Calculated properties

PBEsol ΔSCF on r2SCAN geometries run on monoclinic-phase HfO₂(010) between two Mo(110) electrodes, Mo atom (bonded to 1 O at 2.23 Å and 10 Mo at 2.65 to 3.26 Å; 3.1 Å from the defect's centre; in the electrode's outer plane) at H on O's site (1.8 Å into the monoclinic HfO2(010) from the electrode's outer plane) in a stack (remark: atoms' shifts narrowly missed their lab check; one small model of the interface; atoms move off their sites) finished: Mo 3d5/2 core-electron binding energy (CEBE) from the Fermi level, with one-line calibration to experiment = 228.11 eV, Mo 3d core-level shift relative to the mean binding energy inside the defect-free electrode = -0.08 eV, initial-state contribution to the Mo 3d core-level shift relative to the mean line position inside the electrode without the defect = 0.06 eV, screening contribution to the Mo 3d binding-energy shift, referenced to the average inside the electrode of the defect-free stack = -0.14 eV
PBEsol on HSE06 geometries run on AlN, Ga–vacancy complex (Ga_Al–Vac_N), charge +2, spin 1/2, about Cs symmetry, nucleus: Ga with 3 N at 1.89 to 1.90 Å, part of the defect and with the most spin (remark: the isotropic part lacks core polarization) finished: gallium-69 contact hyperfine constant = 192 MHz, ⁶⁹Ga anisotropic hyperfine parameter b (A∥ = a + 2b) = 39.8 MHz
HSE06 on r2SCAN+rVV10 geometries run on HfS2 (P-3m1) with P on 5.56% of the S sites (1.7×10²¹ cm⁻³), non-SOC calculation, bulk layered phase, ordered array of charge-neutral dopants, undoped lattice constants from r2SCAN+rVV10 (remark: not checked against measurements; the valence band edge is ill-defined) finished: theoretical minority-channel P p gap-level centroid, E − E_VBM = 0.69 eV, theoretical minority-spin P p gap-level bottom above the VBM = 0.52 eV, theoretical top of the spin-minority P p states within the gap relative to the valence band maximum = 0.75 eV, occupancy of the minority-spin P p-like gap state = 0.0 %, share on P of the minority-spin P p level in the gap = 34 %
r2SCAN ΔSCF on r2SCAN+rVV10 geometries run on bare monoclinic HfO2(001), surface Hf atom (bonded to 5 O, and to Cl of the adsorbate; 0.9 Å below the adsorbate-free surface's top heavy atom) beside intact adsorbed TaCl5, coverage 0.95 per nm² (remark: its lab check passed, but had no case like this; the surface is metastable, as it has a lower form; its calibration, in a metal, may not carry over; at best metastable, as a reacted form is lower; less sure for a transition metal in a compound) finished: Hf 4f7/2 core ionization energy (relative to the vacuum level of the surface with no adsorbate, calibrated using one experimental peak) = 22.02 eV
HSE06-D3(BJ)//r2SCAN+rVV10 with a ωB97M-V cluster correction run on 4H-SiC(0001̄) with a single hydrogen atom chemisorbed on each first-layer C atom, etch step (*Si)3CH + HF(g) → (*Si)3CF + H2(g) (HF replacing H), 0.98 nm² surface cell (remark: not checked against measurements; on the hexagonally stacked one of this polytype's two terraces) finished: ΔE_ads prior to reaction (< 0 when bound) = -0.18 eV, ΔE (separated reactants → separated products) = 1.49 eV, reaction energy from separated reactants to adsorbed products = 1.41 eV, E_des of the gaseous product = 0.07 eV
PBEsol run on centrosymmetric orthorhombic (Pbcn) HfO₂ with Al dopants on 6.25% and Mo dopants on 3.12% of the metal sites, fully relaxed, single Hf₂₉Al₂MoO₆₄ SQS (remark: not checked against measurements) finished: short lattice constant of the pseudocubic cell = 4.873 angstrom, intermediate edge length of the pseudocubic cell = 5.160 angstrom, length of the longest pseudocubic cell edge = 5.673 angstrom
optB88-vdW//rev-vdW-DF2 run on reaction Ru(C6H6)(chd)* → Ru(C6H6)* + chd* on Ru(10-15) precovered with 5.9 CO per nm², 1.69 nm² cell, chd: 1,3-cyclohexadiene (remark: the same calculation in rev-vdW-DF2 missed its lab check on clean surfaces' barriers; the barrier may be too high, as the path starts above the reactants' lowest state; any barrier to entering the layer is left out; DFT didn't follow the whole path) finished: transition-state energy relative to the gas-phase reactant = -1.88 eV
HSE06 run on adsorbed tungsten atom on freestanding single-layer WS₂ (2H phase) under a biaxial tensile strain of 4% (remark: the adatom has sunk in, nearly as a split interstitial; the same atoms are lower as another defect; a charge is only barely stable; such values missed their lab check) finished: (1+/0) level relative to the valence band maximum = 0.08 eV, (1+/0) level's depth below the conduction band minimum = 1.30 eV, defect level ε(+1/0) with respect to the vacuum level = -5.81 eV
rev-vdW-DF2//r2SCAN+rVV10 run on amorphous SiO2 with 4.1 OH per nm², etch step (*O)SiF3 + HF(g) + iPrOH(g) → *OH + CH3(CH(CH3)(OH))(g) + SiF4(g) (HF breaking the last Si-O back bond, with iPrOH as the proton's relay; once the site has reacted with 2 HF), at the Si that starts bonded to F at 1.56, F at 1.57, F at 1.57 and O at 1.60 Å, whose 1.60 Å bond breaks, 1.45 nm² cell (remark: not checked against measurements; one patch of a glass that a learned potential made; one site of one small amorphous model; the surface is metastable, as it has a lower form) finished: total binding energy of the two coadsorbed reactants relative to the free molecules and surface (negative if bound) = -1.31 eV, ΔE (separated reactants → separated products) = -0.24 eV, reaction energy from separated reactants to adsorbed products = -0.74 eV, ΔE for desorbing both volatile reaction products = 0.50 eV
LAK on r2SCAN geometries run on amorphous In-Zn oxide (In:Zn = 1:3), O atom (of a hydroxyl; neighbours Zn at 2.07 Å (which has 5 O), Zn at 2.17 Å (4 O), In at 2.21 Å (5 O); H at 0.982 Å; 0.98 Å from the defect) at interstitial H (charge -1; as a hydroxyl; nearest metals In at 2.4 Å, In at 2.5 Å, Zn at 2.6 Å, Zn at 2.8 Å and In at 3.0 Å) (remark: such values missed their lab check; a learned potential made the glass; it may ionize in a larger cell; metals trap two of the electrons, and in HSE06 such forms are almost never as stable as charge +1) finished: ¹⁷O QCC (C_Q) = -6.36 MHz, quadrupole asymmetry parameter η = 0.52
PBEsol on rescaled r2SCAN geometries run on tetragonal Ta₂Si [I4/mcm], freestanding 1.76-nm-thick (101)-oriented thin film, 27 atomic layers thick, terminated on each side by Ta 0.34 Å above the next Si plane before relaxation, current in the [11̄1̄] direction at 300 K (remark: not checked against measurements) finished: Sharvin conductance per width GSh/W at a Fermi-level offset of -0.2 eV = 5.86 G₀/nm, Sharvin conductance per width GSh/W at a Fermi-level offset of -0.1 eV = 5.62 G₀/nm, Sharvin conductance per width GSh/W at a Fermi-level offset of +0.1 eV = 5.67 G₀/nm, Sharvin conductance per width GSh/W at a Fermi-level offset of +0.2 eV = 6.79 G₀/nm
r2SCAN+rVV10 run on monolayer WSe2, etch step ClF3(g) → ClF2 (near the surface, with no covalent bond to it) + F (on 1 Se), where the ClF2 is held as an anion (ClF3 breaking its Cl-F bond), 1.51 nm² surface cell (remark: not checked against measurements) finished: ΔE_ads prior to reaction (< 0 when bound) = -0.45 eV, product energy relative to the separated reactants = -0.64 eV
PBE0-D3(BJ)//ωB97X-D3(BJ) run on gas-phase ion-pair formation e⁻ + TeMe(NEt2) → TeMe⁻ + NEt2⁺ (rearranged) + e⁻ (remark: not checked against measurements) finished: thermochemical threshold Eth(0 K) = 5.16 eV
HSE06 run on MgAl₂O₄ spinel, Pd substitutional on Mg finished: nearest-neighbour distance dNN of Pd (neighbour: O), charge -1 = 2.03 angstrom, off-centre displacement of the Pd atom at charge -1 = 0.28 angstrom, nearest-neighbour distance dNN of Pd (neighbour: O), charge -2 = 1.92 angstrom, off-centre displacement of the Pd atom at charge -2 = 0.78 angstrom
HSE06 run on cubic ordered Mg₀.₇₅Cd₀.₂₅Te [P4̄3m], Sb substitutional on Te, ordered alloy, chemical potentials referenced to the elemental phases (remark: not checked against measurements) finished: ΔHf (EF = E_VBM + Eg/2) = 2.02 eV, lowest-formation-energy charge state at midgap = -1 e, E_f(q = +3, EF = E_VBM) = 1.61 eV, E_f(q = +2, EF = E_VBM) = 1.74 eV, E_f(q = +1, EF = E_VBM) = 1.92 eV, E_f(q = 0, EF = E_VBM) = 2.48 eV
ωB97X-D3(BJ) run on insertion channel of the gas-phase SiHCl + TiBr₄ reaction leading to Ti(SiHBrCl)Br₃ finished: interatomic distance of the former Ti–Br bond in the product = 3.80 angstrom, product Mayer bond order for the broken titanium–bromine bond = 0.06, product Ti-Si bond length (bond formed by the reaction) = 2.49 angstrom, Ti–Si Mayer bond order in the product (new bond) = 0.92, product Si-Br bond length (bond formed by the reaction) = 2.20 angstrom, Si–Br Mayer bond order in the product (new bond) = 1.16
r2SCAN run on cubic Rh [Fm3̄m], (111) cleavage through a layer of substitutional Zn on Rh sites, 4.0 Zn atoms/nm² (1 per 4 primitive surface cells), charge-neutral supercell, cleaved between atomic layers 2.19 Å apart (remark: r2SCAN probably overstates the clean faces' magnetism) finished: decohesion energy for complete rigid separation = 4.378 J m⁻²
r2SCAN run on a-In–Ga–Zn–O with cation ratio In:Ga:Zn = 2:1:3, In atom (bonded to 7 O; to 6 O without the defect; 3.71 Å from the defect) at an O vacancy holding one H (charge -1; as H on metal; the missing O was bonded to 1 Ga and 3 Zn; nearest metals Ga at 1.8 Å, Zn at 1.9 Å, Zn at 2.5 Å, Zn at 2.9 Å and Zn at 3.3 Å) (remark: such values missed their lab check, which had only other elements; a learned potential made the glass; it may ionize in a larger cell; metals trap two of the electrons, and in HSE06 such forms are almost never as stable as charge +1) finished: QCC C_Q for In-115 = 166 MHz, quadrupole asymmetry parameter η = 0.52
RPBE//r2SCAN+rVV10 run on amorphous HfF4, reaction Hf* + 4 F* + 4 Si(CH3)3(OCH3)(g) → Hf vacancy + Hf(OCH3)4(g) + 4 SiF(CH3)3(g) at a top Hf atom (originally bonded to 6 F), 1.39 nm² cell (remark: r2SCAN+rVV10 missed its lab check on which materials etch; one site of one small amorphous model) finished: overall reaction energy per atom removed = 0.35 eV
PBEsol run on 2-atom Fe cluster on CH₃-terminated Si(111), with one CH₃ per top-layer Si atom, most stable configuration found, no reaction with the surface (remark: the same calculation in r2SCAN+rVV10 missed its lab check; may include a change of the surface itself; an atom lies within the surface; the lowest form lies wholly beneath the top layer; the flat form isn't level) finished: cluster binding energy per atom vs. separated adatoms on the surface (positive = bound) = 0.11 eV, dissociation energy for loss of one atom as an isolated adatom = 0.22 eV
rev-vdW-DF2//r2SCAN+rVV10 run on Pd(111) with 1.0 F per nm² on its terrace, etch step *Pd + *F → PdF(g) (the Pd is an adatom, and takes F from the terrace), 1.05 nm² cell (remark: not checked against measurements; its electronic state is in doubt; the open-shell product is less sure) finished: reaction energy with the separated products as the final state = 2.53 eV, energy to desorb the gaseous product = 2.74 eV
r2SCAN run on amorphous indium zinc oxide with an atomic In:Zn ratio of 2:1, In atom (bonded to 6 O at 2.10 to 2.35 Å), melt-quench model no. 7, without defects (remark: such values missed their lab check, which had only other elements; a learned potential made the glass) finished: QCC C_Q for In-115 = -247 MHz, quadrupole asymmetry parameter η = 0.62
r2SCAN run on amorphous In-Ga oxide (In:Ga = 1:5), Ga atom (bonded to 4 O; 3.21 Å from the defect) at an O vacancy with one H 4.1 Å away (charge +1; as H on metal; the missing O was bonded to 3 Ga; the metals nearest to the vacant site are Ga at 2.2 Å, Ga at 2.6 Å, Ga at 2.9 Å, Ga at 3.1 Å and Ga at 3.1 Å) (remark: not checked against measurements; a learned potential made the glass; without the cell's charged background, about 0.2 eV higher per unit of positive charge; with the core hole its sign may differ) finished: Ga 1s XPS binding energy shift (initial-state approximation) referenced to the mean of all Ga sites in the defect-free film = 0.23 eV, initial-state chemical shift of the Ga 1s XPS binding energy from the same atom's defect-free value = -0.01 eV
rev-vdW-DF2//r2SCAN+rVV10 run on clean InAs(001) beta2(2x4), reaction HCl(g) → Cl* + H* (dissociative adsorption) at the two atoms of one dimer (bare As and bare As), one of the top dimers, in-plane cell area 2.96 nm² (remark: r2SCAN+rVV10 missed its lab check on barriers) finished: surface reaction barrier from the adsorbed reactant, E_act = 0.85 eV, apparent activation energy (TS relative to the separated reactants) = 0.59 eV, reverse reaction barrier = 0.26 eV
PBEsol run on bare GaN(101̄0), band of the Mo-O stretch of O bonded to Ga and Mo (one mode per cell) at the reacting site after the step MoO2Cl2 → MoO2Cl* + Cl*, cell area 1.0 nm² (remark: the product may have lower forms) finished: harmonic frequency ω = 792 cm^-1
G0W0@ωB97X-D3(BJ)//ωB97X-D3(BJ) run on gaseous SnEt2Cl2, name: dichlorodiethyltin (remark: not checked against measurements) finished: binding energy of occupied level 2, counted from the highest, with levels of like energy grouped = 11.1 eV, binding energy of occupied level 3, counted from the highest, with levels of like energy grouped = 11.4 eV, binding energy of occupied level 4, counted from the highest, with levels of like energy grouped = 11.9 eV, binding energy of occupied level 5, counted from the highest, with levels of like energy grouped = 12.2 eV, binding energy of occupied level 6, counted from the highest, with levels of like energy grouped = 12.6 eV, binding energy of occupied level 7, counted from the highest, with levels of like energy grouped = 13.1 eV
RPBE on rescaled rev-vdW-DF2 geometries run on Mg substituted for one N atom in the top plane of the N-terminated ε-TaN(101̄1) surface, magnesium relaxes away from the ideal site (remark: the same calculation in rev-vdW-DF2 missed its lab check on pure metals) finished: E_f(Mg_N) with μ_Mg from bulk Mg and μ_N = E(NH₃, g) − 3/2 E(H₂) = 1.63 eV
HSE06 on r2SCAN geometries run on cubic ZnTe [F4̄3m], tensile axis ∥ [111], all other σij = 0 (remark: the same calculation in r2SCAN missed its lab check) finished: ideal tensile strength (ITS) estimate at the critical strain from r2SCAN = 7.29 GPa
ωB97X-D3(BJ) run on entrance-channel complex of the protolysis IrF₆(g) + (CH₃)₂NNH₂(g) → Ir(CH₃N(CH₃)NH)F₅(g) + HF(g), quartet spin state finished: molar entropy at 298 K and 1 bar referenced to the isolated reactants = -124.2 J/(mol K), net Hirshfeld charge on the first reactant moiety = -0.71 e, Nα − Nβ on the first reactant fragment = 2.02
HSE06 ΔSCF on r2SCAN+rVV10 geometries run on hydroxyl-terminated bixbyite In₂O₃(111) with 3.4 bridging OH groups per square nanometer, N atom (in C12H33HfN4; bonded to H, 2 C and Hf; donating an H bond to O) of reacted Hf(NEtMe)4 (turned into C12H33HfN4 (with H from the slab, on O)), at a coverage of 0.56/nm² (remark: not checked against measurements; other products may be lower) finished: N 1s BE shift with respect to N attached to 2 C and one Hf in gas-phase tetrakis(ethylmethylamino)hafnium = 1.34 eV
r2SCAN on HSE06 geometries run on monoclinic ZrO₂ [P2₁/c], Rh substitutional on Zr, charge 0, spin 1/2, about C1 symmetry, nucleus: Zr with 7 O at 2.06 to 2.28 Å, 3.41 Å from the atom with the most spin (remark: not checked against measurements) finished: quadrupolar coupling constant of ⁹¹Zr = -22.5 MHz
LAK on r2SCAN geometries run on a-In–Ga–Zn–O with cation ratio In:Ga:Zn = 1:2:1, O atom (bonded to 3 Ga and 1 Zn; 3.10 Å from the defect) at interstitial H (charge +1; as a hydroxyl; nearest metals Ga at 2.4 Å, Ga at 2.5 Å, Zn at 2.9 Å, In at 3.1 Å and Ga at 3.2 Å) (remark: such values missed their lab check; a learned potential made the glass) finished: ¹⁷O QCC (C_Q) = -2.28 MHz